## Mo (110), bare, reaction MoF6 → MoF5* + F* at a full inhibitor layer of butanal (bound by butanal → C4H7O* + ½ H2; 5.9 per nm²), less one molecule per cell,, 1.54 nm² surface unit cell, gas-phase pressure of 10 Pa
transition-state theory on optB88-vdW//r2SCAN+rVV10 results
remark: not checked against measurements; from a constrained structure, not a true saddle; other bonds change too; the adsorbed precursor is ionized, so this holds only at about one per cell; the inhibitors move aside, over an unknown barrier; the product can fall back, so it assumes a further step that takes 1 s; the top may be a constrained point on the way into the layer; with estimated vibrations
log10 of the net rate per site in s⁻¹, ignoring competing reactions (250 °C): 2.8
log10 of the net rate per site in s⁻¹, ignoring competing reactions (400 °C): 1.6
log10 of the net rate per site in s⁻¹, ignoring competing reactions (550 °C): -0.7

## aminated monoclinic HfO2(001), with 3.8 bridging NH2 and 3.8 bridging OH per nm², HfCl4 adsorbed, 1.06 nm² cell, gas at 10 Pa
transition-state theory on r2SCAN+rVV10 results
remark: not checked against measurements; the slab has a lower form
log10 of the equilibrium fractional coverage by the intact molecule, ignoring reactions (250 °C): 0.0